formula & space group & system & functional & remark & ⁶⁹Ga nuclear quadrupole coupling eQV_zz/h [MHz] & Voronoi spin population of the atom [electrons] \\
\hline
beta-Ga2O3 & C2/m & Be on Ga's site next to a vacancy of O, charge 0, spin 1/2, on the Ga site with 4 O at a mean 1.84 Å and the O site with 3 Ga at a mean 1.91 Å, about Cs symmetry, nucleus: Ga with 4 O at 1.83 to 1.86 Å, 3.31 Å from the atom with the most spin, mean of 2 alike & DD-PBE0 on HSE06 geometries & this charge is never the stable one & 16.1 & 0.006 \\
wurtzite GaN & - & manganese-fluorine pair (Mn$_{Ga}$–F$_{i}$), charge +1, spin 1, about Cs symmetry, nucleus: Ga with 4 N at 1.93 to 2.02 Å, 3.23 Å from the atom with the most spin & PBEsol on HSE06 geometries & may be spin-contaminated & 20.3 & 0.011 \\